DFT results

Crystal & System & Method & Remark & Result \\
\hline
SiO2(101) surface (α-cristobalite) bearing 4.9 OH/nm² as single silanols & reaction O-H* + SiMe3Cl → O-SiMe2Cl* + CH4 (first ligand exchange), periodic surface cell, 1.63 nm² & rev-vdW-DF2//r2SCAN+rVV10 & r2SCAN+rVV10 missed its lab check on barriers; a lower path may exist; other bonds change too & activation barrier relative to the adsorbed state 1.89 eV; energy of the transition state above the separated reactants 1.40 eV; reverse activation energy from the adsorbed products 2.91 eV; E_a,overall incl. desorption (largest energy increase from any state to a later one) 1.89 eV \\
amorphous InZnO_x (In/Zn = 1/3) & H atom (neighbours In at 2.00 Å (which has 5 O), In at 2.09 Å (4 O); nearest O at 2.56 and 2.57 Å) at interstitial H (charge -1; as H on metal; nearest metals In at 2.0 Å, In at 2.1 Å, Zn at 2.4 Å, Zn at 2.6 Å and Zn at 2.7 Å) & LAK on r2SCAN geometries & such values missed their lab check, which had only other elements; a learned potential made the glass; usually not the lowest form at this charge & ²H C_Q 0.043 MHz; η_Q 0.13 \\
bare NiO(100) surface & reaction Ni* + BF3(g) → [1 B in Ni's place, with 1 F adsorbed]* + NiF2(g) at a top Ni atom (originally bonded to 5 O), 1.38 nm^2 surface supercell & ωB97M-V//r2SCAN+rVV10 & not checked against measurements & reaction energy of the conversion 3.20 eV \\
the product complex of the gas-phase protolysis RhCp(CO)2 + CH3OH → Rh(CH3O)(CO)2 + CpH & singlet & ωB97M-V//ωB97X-D3(BJ) & not checked against measurements & H − H(separated reactants) at 298 K 76.2 kJ/mol \\
oxygen vacancy near the HfO2/Si(001) interface & HfO2/Si(001) interface 1 (upper Si face), 3.8 Å into the a-HfO2, site coordinated by 4 Hf & HISS & one site in one model; one charge is only metastable; the same calculation in HSE06 missed its lab check & (+1/0) charge transition level above the Si VBM 2.12 eV \\
amorphous In-Ga-Zn oxide (In:Ga:Zn = 1:1:4) & Zn atom (neighbours O at 1.94, 1.98 and 2.01 Å; H at 1.62 Å; nearest metal Zn at 2.88 Å; 1.62 Å from the defect) at an O vacancy holding one H (charge -1; as H on metal; the missing O was bonded to 1 In and 3 Zn; nearest metals Zn at 1.6 Å, Zn at 1.8 Å, In at 2.0 Å, Zn at 2.1 Å and Zn at 3.5 Å) & LAK on r2SCAN geometries & such values missed their lab check; a learned potential made the glass; it may ionize in a larger cell; metals trap two of the electrons, and in HSE06 such forms are almost never as stable as charge +1 & ⁶⁷Zn NMR quadrupolar coupling parameter C_Q 15.4 MHz; η_Q 0.52 \\
monoclinic HfO2 & Se at the O position (Se(O)), O site, CN = 3 (Hf), d_avg = 2.08 Å, M = 1 μB (q = +3), 0 μB (q = +2) & DD-r2SCAN & it has rearranged away from the named sites; one charge is never the lowest (negative U); such values missed their lab check & vertical PL energy, conduction band electron captured by the defect at q = +3 3.78 eV; vertical photoionization energy for electron emission from charge state +2 6.10 eV \\
amorphous indium gallium zinc oxide with an atomic ratio of In:Ga:Zn = 2:2:1 & Ga atom (bonded to 4 O at 1.80 to 1.90 Å), melt-quench model no. 8, without defects & HSE06 on r2SCAN geometries & such values missed their lab check; a learned potential made the glass & ⁷¹Ga QCC (C_Q) 22.5 MHz \\
amorphous indium gallium zinc oxide with an atomic ratio of In:Ga:Zn = 2:1:1 & 11 non-hydroxyl O atoms (those within 4 Å of the defect) at interstitial H (charge +1; as a hydroxyl; nearest metals Zn at 2.3 Å, Ga at 2.4 Å, Zn at 2.9 Å, Zn at 3.0 Å and In at 3.0 Å) & r²SCAN & not checked against measurements; a learned potential made the glass; the structure isn't a minimum in HSE06; without the cell's charged background, about 0.2 eV higher per unit of positive charge & site-averaged initial-state O 1s CLBE shift relative to the same sites without the defect 0.16 eV \\
bilayer of WSSe (S-W-Se from the bottom) in AbA BcB stacking & site order: bottom to top, uppercase = anion & r2SCAN+rVV10 & not checked against measurements & electrostatic potential of the top vacuum region relative to the bottom one 1312.9 mV; interlayer charge transfer (electrons moved from the lower to the upper layer) 3.73 ×10¹² cm⁻² \\
reaction HCOOH(g) + e⁻ → HCO⁺(g) + OH⁻(g) + e⁻ & parent molecule: formic acid & PBE0-D3(BJ)//ωB97X-D3(BJ) & not checked against measurements & thermochemical threshold at 0 K 11.45 eV \\
Ga-Nb co-doped Pbcn Hf0.5Zr0.5O2 (12.5 cat.% Ga, 12.5 cat.% Nb) & relaxed lattice parameters and positions (zero stress), one Hf12Zr12Ga4Nb4O64 SQS, no configurational averaging & r²SCAN & not checked against measurements & pseudocubic lattice parameter, shortest axis 4.885 angstrom; pseudocubic lattice parameter b_pc, with a_pc ≤ b_pc ≤ c_pc 5.153 angstrom; longest pseudocubic axis 5.691 angstrom \\